Computed values

r²SCAN+U gives quadruple perovskite SrCu3Fe4O12 (remark: metallic, and in good metals electrons carry most of the heat) a bulk over shear modulus of 2.05, a longitudinal sound speed of 7.57 km/s, a transverse sound speed of 4.12 km/s, a mean sound speed of 4.59 km/s, a Debye temperature of 633 K and a minimum lattice thermal conductivity of 1.9 W/(m K).